Simulation summary

AgTlSe (silver thallium selenide) (Pnma, no. 62), Se-site Sb, 1 of 8 replaced by DFT (LDA) (remark: doubtful: it includes the strain energy of another functional's geometry) → substitution energy 1.4 eV
Al4Te2SeS (P3m1, no. 156), Al-site Sn (site 2 of 4), 1 of 16 replaced by MACE-MPA-0+D3(BJ) (machine-learned potential) → substitution energy 0.7 eV
In3AlN4 (indium aluminum nitride) (Cm, no. 8), N-site O (site 3 of 4), 1 of 16 replaced by optB88-vdW (remark: doubtful: it includes the strain energy of another functional's geometry) → substitution energy -2.1 eV
NbWMo2S8 (niobium tungsten molybdenum sulfide) (Pmm2, no. 25), Mo-site Sb (site 1 of 2), 1 of 4 replaced by MACE-MPA-0 (machine-learned potential) (remark: doubtful: it includes the strain energy of another functional's geometry) → substitution energy 4.3 eV
Cd2HgS2Se (P3m1, no. 156), Cd-site In (next to 1 S and 3 Se), 1 of 8 replaced by LAK (remark: doubtful: it includes the strain energy of another functional's geometry) → substitution energy 0.4 eV
corundum-type In2O3 (R-3c, no. 167), In-site Zr, 1 of 12 replaced by DFT-PBEsol → substitution energy -4.3 eV
Hf2CN (P-1, no. 2), Hf-site Mo (next to 2 C and 4 N), 1 of 16 replaced by DFT (r2SCAN) → substitution energy 2.9 eV
Rh2As (rhodium arsenide) (Fm-3m, no. 225), As-site Sb, 1 of 8 replaced by PET-OMat-S (machine-learned potential) → substitution energy 0.6 eV
Cr5Te8 (chromium telluride) (C2/m, no. 12), Cr-site Mn (7-fold site), 1 of 10 replaced by PET-OMat-S (machine-learned potential) → substitution energy -0.1 eV
NiSi (Pmmn), Ge substituting for Si, 1 in 16 by DFT (r2SCAN) → substitution energy 0.7 eV
zinc-blende SiGe, Ge-site Sb, 1 of 16 replaced by PET-MAD-S 1.6 (machine-learned potential) → substitution energy 0.7 eV
PdTe2 (Pa-3), Cl substituting for Te, 1 in 16 by rev-vdW-DF2 (remark: doubtful) → substitution energy 0.0 eV
Li2PtOsO6 (lithium platinum osmium oxide) (R-3, no. 148), Os-site Nb, 1 of 4 replaced by DFT-PBE (remark: doubtful) → substitution energy -5.6 eV
NiPdGeSi (Pmn2_1, no. 31), Si-site As, 1 of 8 replaced by SevenNet-0 (machine-learned potential) (remark: doubtful: it relaxed to a cell whose proportions differ from the given one's by over 8%) → substitution energy 0.7 eV
LaZnSbS (P4/nmm), Sr substituting for La, 1 in 8 by PET-MAD-S 1.6 (machine-learned potential) → substitution energy 1.2 eV
alpha-Sn, substitutional Si, 1 of 32 replaced by DFT (r2SCAN) → substitution energy 0.5 eV